DFT results

Compound, Symmetry, Theory, Remark, Magnetic moment per atom [Bohr magnetons per atom]
ScP3O9, Cc, r2SCAN0, -, 0.00
Ti4MoAl5, No. 83, DFT (r2SCAN), -, 0.00
KNiO(PO4), No. 33, r2SCAN+U, the magnetic order is undecided, 0.00
Cs2KCuO2, No. 136, DFT (r2SCAN), -, 0.00
MnGaAs2, No. 122, DFT (r2SCAN), -, 1.00
TiFeCo2, No. 225, DFT (r2SCAN), -, 1.43
LaOs2Al2B, No. 123, DFT (r2SCAN), -, 0.00
Cd2MnO3, No. 157, r2SCAN+U, -, 0.00